We ran r²SCAN+rVV10 on the band of the N-C stretch of CH2 bonded to C and N (mixed with the N-C stretch of CH3 bonded to N; 2 modes per cell) at the reacting site after the step N-H* + Hf(NEtMe)4 → N-Hf(NEtMe)3* + HNEtMe on α-cristobalite SiO2(101) with a surface NH2 density of 4.9 nm⁻² (1.6 nm² surface cell) (remark: not checked against measurements; one of several forms of this termination; the product may have lower forms) and found that its surface-normal component of the infrared intensity per cell is 40 km/mol.